DFT results

With r2SCAN, for its lowest face, we obtain for intermetallic Ba$_3$In$_2$Sn$_2$ (space group Immm, #71) an E$_{surf}$ of 0.30 J m-2 and a work function of 1.85 eV.